Calculated properties

When CuSb3 (space group R-3m) is calculated with the Boltzmann equation for a metal (on r²SCAN's electron-phonon coupling, with PBEsol's spin-orbit correction), the electron mean free path λ at 300 K (r2SCAN, with any SOC correction) is 4.6 nm, the phonon contribution to the electrical resistivity at 300 K at the r2SCAN level, with any spin-orbit coupling (SOC) correction included is 20.92 μΩ cm, the r2SCAN square-wire resistivity ρ (w = 8 nm, T = 300 K, any SOC correction included) is 26.5 μΩ cm, the electron transport relaxation time τ_tr at 300 K (Drude model, r2SCAN, incl. any SOC correction) is 3.6 fs, the ratio of worst-direction to best-direction resistivity in r2SCAN, after any SOC correction is 1.43 and the lowest principal value of ρ_e-ph at 300 K from r2SCAN with any correction for spin-orbit interaction is 16.72 μΩ cm.
When Ga11S16 (space group P-4m2) is calculated with r²SCAN, for the best-conducting or the mean polarisation, the lowest plasmon resonance energy (max-conductivity or avg. polarization) is 0.92 eV.
When Ga3NiHf2 (space group R-3m) is calculated with DFT (PBEsol), the line resistivity at 8 nm linewidth and 300 K (square cross-section) is 41.3 μΩ cm.
We ran r2SCAN meta-GGA on Zn2Zr3O (space group P4132) and found that its density is 7.20 g/cc, its energy relative to the most stable decomposition products is 57 meV/atom, its energy of cohesion is 4.94 eV atom⁻¹ and its total DOS at the Fermi energy is 0.69 per eV per atom.
When AgDyTe2 (space group P-421m) is calculated with r2SCAN meta-GGA (remark: 4f moments left out), the magnetic moment per atom is 0.00 μ_B/atom.
When the (111) surface of Gd3YO6 (space group Ia-3) is calculated with r2SCAN meta-GGA, the valence band maximum below the vacuum level is 5.43 eV.
When Ba2SiTe4 (space group P21/m) is calculated with HSE06 with spin-orbit coupling where it matters, over all directions, the conduction-band effective mass is 0.73 m₀.
When AlCa3 (space group P63/m) is calculated with r2SCAN meta-GGA, the formation energy per atom is -0.15 eV atom⁻¹.